Computed values

Compound  Symmetry  Case  Method  Computed Eg^dir [eV]
tetragonal CuGa2PSe2  I-4m2  -  GGA-PBEsol  0.175
C6H10Cl4N4Sn  P-1  at 1 GPa  DD-r2SCANH  3.698